crystal; symmetry; functional; remark; electronic DOS in a window of about ±0.4 eV centered on the Fermi energy [states/eV per atom]; spin polarisation of the electronic states near the Fermi level [%]; maximum spin magnetic moment on a single atom [Bohr magnetons]
MnCo5Ge3; P63/mcm; PBEsol; not the ground state; 1.052; -15.88; 2.359